hexagonal Ta2IrAl3 (P6_3/mmc, No. 194) was studied in HSE06 (remark: doubtful: it includes the strain energy of another functional's geometry), where its E_form equals -0.7 eV/atom.
The (001) surface of orthorhombic cesium diiodobromide (CsI2Br) (Pnma, No. 62) (film thickness 14.5 Å) was studied in PBEsol, where its calculated bandgap equals 2.0 eV.